Computed values

Q: What does r²SCAN give for Ga3BP4 [#160] (+2% axial strain along [0001] at fixed cross-section)?
A: The strain energy E_s is 5.047 meV/atom and the uniaxial stress σ (positive in tension) is 4.395 GPa.

Q: What does PBEsol give for Y2TeSeF2 [#12] (under biaxial strain of +1% in the (010) plane)?
A: The strain energy E_s is 1.799 meV/atom and the average in-plane stress (σ_xx + σ_yy)/2 (tensile > 0) is 1.279 GPa.

Q: What does r²SCAN give for MgZn5S2Se4 [#8] (uniaxially strained by -1.5% along [001])?
A: The strain energy E_s is 1.642 meV/atom and the uniaxial stress σ (positive in tension) is -1.571 GPa.

Task: estimate the PET-MAD-S 1.6+D3(BJ) (machine-learned potential) result for B2NP [#31] ([100], [010] shear strain component = +5.4%).
Answer: strain energy E_s 15.62 meV/atom and stress in shear 10.67 GPa